trigonal Ti$_2$RuSi (P31m, No. 157), nonmagnetic calculation; r2SCAN; crystallographic density D$_x$: 6.32 g/cc; E$_{coh}$: 5.84 eV atom⁻¹; electronic density of states at the Fermi level N(E$_F$): 0.338 per eV per atom
monoclinic Hf$_2$O$_3$(CO$_2$)$_3$(CO$_3$) (P2$_1$/c, No. 14); r2SCAN+rVV10; crystallographic density D$_x$: 4.33 g/cc; E$_{hull}$ (compound itself excluded from the hull): 82 meV/atom; E$_{coh}$: 6.48 eV atom⁻¹
triclinic TiRu$_2$ (P$\bar{1}$, No. 2); r2SCAN; crystallographic density D$_x$: 9.78 g/cc; E$_{hull}$ (compound itself excluded from the hull): 46 meV/atom; E$_{coh}$: 6.27 eV atom⁻¹; electronic density of states at the Fermi level N(E$_F$): 0.46 per eV per atom
monoclinic AgNbSiS$_4$ (Pm, No. 6); r2SCAN+rVV10; crystallographic density D$_x$: 4.19 g/cc; E$_{hull}$ (compound itself excluded from the hull): 35 meV/atom; E$_{coh}$: 4.70 eV atom⁻¹; electronic density of states at the Fermi level N(E$_F$): 0.16 per eV per atom
MgZn2BeTe4 (I-4); r2SCAN; crystallographic density D$_x$: 4.96 g/cc; E$_{hull}$ (compound itself excluded from the hull): 28 meV/atom; E$_{coh}$: 2.83 eV atom⁻¹
NiZrN2 (C2/m); r2SCAN; crystallographic density D$_x$: 6.72 g/cc; E$_{coh}$: 5.85 eV atom⁻¹; electronic density of states at the Fermi level N(E$_F$): 0.037 per eV per atom
monoclinic AlBSF$_4$ (P2$_1$, No. 4); r2SCAN+rVV10; crystallographic density D$_x$: 2.53 g/cc; E$_{hull}$ (compound itself excluded from the hull): 50 meV/atom; E$_{coh}$: 5.26 eV atom⁻¹
Cu3PdSbSe5 (P1); r2SCAN+rVV10; crystallographic density D$_x$: 6.07 g/cc; E$_{coh}$: 3.48 eV atom⁻¹; electronic density of states at the Fermi level N(E$_F$): 0.532 per eV per atom
orthorhombic W$_4$Zn$_3$ (Fmmm, No. 69); r2SCAN; crystallographic density D$_x$: 14.51 g/cc; E$_{hull}$ (compound itself excluded from the hull): 105 meV/atom; E$_{coh}$: 5.08 eV atom⁻¹; electronic density of states at the Fermi level N(E$_F$): 0.28 per eV per atom
monoclinic VSb$_3$S$_6$ (P2$_1$/m, No. 11); r2SCAN+rVV10; crystallographic density D$_x$: 4.39 g/cc; E$_{hull}$ (compound itself excluded from the hull): 20 meV/atom; E$_{coh}$: 3.72 eV atom⁻¹
CaMgV2O4 (R-3m); r2SCAN+U; crystallographic density D$_x$: 4.49 g/cc; E$_{hull}$ (compound itself excluded from the hull): 53 meV/atom
CoCO3 (R-3c); r2SCAN+U; crystallographic density D$_x$: 4.22 g/cc; E$_{hull}$ (compound itself excluded from the hull): -152 meV/atom; vs experimental value: density 4.13 g/cm³ (288 to 298 K)
tetragonal CrZrO$_4$ (I4$_1$md, No. 109); r2SCAN; crystallographic density D$_x$: 5.15 g/cc; E$_{hull}$ (compound itself excluded from the hull): 153 meV/atom; E$_{coh}$: 6.23 eV atom⁻¹
SnWO5 (P-1); r2SCAN+rVV10; crystallographic density D$_x$: 7.76 g/cc; E$_{hull}$ (compound itself excluded from the hull): 40 meV/atom; E$_{coh}$: 5.86 eV atom⁻¹
monoclinic W$_2$CuSn (Pm, No. 6); r2SCAN; crystallographic density D$_x$: 12.44 g/cc; E$_{hull}$ (compound itself excluded from the hull): 85 meV/atom; E$_{coh}$: 5.69 eV atom⁻¹; electronic density of states at the Fermi level N(E$_F$): 0.30 per eV per atom
orthorhombic ZnFeO$_2$ (Pna2$_1$, No. 33); r2SCAN+U; crystallographic density D$_x$: 5.23 g/cc; E$_{hull}$ (compound itself excluded from the hull): 49 meV/atom
orthorhombic La$_2$ZnS$_4$ (Pnma, No. 62); r2SCAN+rVV10; crystallographic density D$_x$: 4.61 g/cc; E$_{coh}$: 5.22 eV atom⁻¹
monoclinic Sr$_4$ON$_2$ (P2$_1$/c, No. 14); r2SCAN; crystallographic density D$_x$: 4.36 g/cc; E$_{hull}$ (compound itself excluded from the hull): 46 meV/atom; E$_{coh}$: 4.09 eV atom⁻¹
rhombohedral Zr$_2$CO$_2$ (R$\bar{3}$m, No. 166); r2SCAN+rVV10; crystallographic density D$_x$: 5.18 g/cc; E$_{hull}$ (compound itself excluded from the hull): 246 meV/atom; E$_{coh}$: 7.52 eV atom⁻¹
Fe3Sc2GaO9 (P-3c1); r2SCAN+U; crystallographic density D$_x$: 4.80 g/cc; E$_{hull}$ (compound itself excluded from the hull): 65 meV/atom
triclinic NaMoRe$_2$O$_6$ (P$\bar{1}$, No. 2); r2SCAN; crystallographic density D$_x$: 7.68 g/cc; E$_{hull}$ (compound itself excluded from the hull): 55 meV/atom; E$_{coh}$: 5.67 eV atom⁻¹
orthorhombic Sr$_3$AuPO$_2$ (Pmm2, No. 25); r2SCAN; crystallographic density D$_x$: 5.99 g/cc; E$_{hull}$ (compound itself excluded from the hull): 126 meV/atom; E$_{coh}$: 4.58 eV atom⁻¹; electronic density of states at the Fermi level N(E$_F$): 0.11 per eV per atom
LaMgTiN3 (I4mm); r2SCAN; crystallographic density D$_x$: 5.20 g/cc; E$_{hull}$ (compound itself excluded from the hull): 127 meV/atom; E$_{coh}$: 5.54 eV atom⁻¹
rhombohedral Y$_8$C$_3$N (R$\bar{3}$m, No. 166); r2SCAN+rVV10; crystallographic density D$_x$: 4.71 g/cc; E$_{hull}$ (compound itself excluded from the hull): 12 meV/atom; E$_{coh}$: 5.87 eV atom⁻¹; electronic density of states at the Fermi level N(E$_F$): 0.50 per eV per atom
rhombohedral BiCu$_3$Fe$_4$O$_{12}$ (R$\bar{3}$, No. 148); r2SCAN; crystallographic density D$_x$: 6.86 g/cc; E$_{hull}$ (compound itself excluded from the hull): 16 meV/atom; E$_{coh}$: 4.57 eV atom⁻¹
Ag2TaSbO6 (R-3); r2SCAN; crystallographic density D$_x$: 8.54 g/cc; E$_{hull}$ (compound itself excluded from the hull): 28 meV/atom; E$_{coh}$: 4.99 eV atom⁻¹
tetragonal Mg$_2$Ta$_7$V$_2$Be$_{32}$C$_{26}$ (P4/mmm, No. 123); PBEsol; crystallographic density D$_x$: 6.09 g/cc; E$_{hull}$ (compound itself excluded from the hull): 37 meV/atom; electronic density of states at the Fermi level N(E$_F$): 0.11 per eV per atom
Nb11Tc7O52 (P1); r2SCAN; crystallographic density D$_x$: 3.49 g/cc; E$_{hull}$ (compound itself excluded from the hull): 12 meV/atom; E$_{coh}$: 5.93 eV atom⁻¹
tetragonal Ce$_2$YH$_6$ (I4/mmm, No. 139); r2SCAN; crystallographic density D$_x$: 5.19 g/cc; E$_{hull}$ (compound itself excluded from the hull): 5 meV/atom; E$_{coh}$: 3.61 eV atom⁻¹; electronic density of states at the Fermi level N(E$_F$): 0.35 per eV per atom
monoclinic Fe$_3$Pt$_8$Al (C2/m, No. 12); r2SCAN; crystallographic density D$_x$: 16.82 g/cc; E$_{coh}$: 5.68 eV atom⁻¹; electronic density of states at the Fermi level N(E$_F$): 0.526 per eV per atom
cubic ScFe$_3$Rh$_4$ (Im$\bar{3}$m, No. 229); r2SCAN; crystallographic density D$_x$: 9.21 g/cc; E$_{hull}$ (compound itself excluded from the hull): 28 meV/atom; E$_{coh}$: 5.39 eV atom⁻¹; electronic density of states at the Fermi level N(E$_F$): 0.71 per eV per atom
tetragonal Y$_2$ScNi$_2$Bi$_5$ (P$\bar{4}$m2, No. 115); r2SCAN+rVV10; crystallographic density D$_x$: 9.35 g/cc; E$_{hull}$ (compound itself excluded from the hull): 28 meV/atom; E$_{coh}$: 4.19 eV atom⁻¹; electronic density of states at the Fermi level N(E$_F$): 0.40 per eV per atom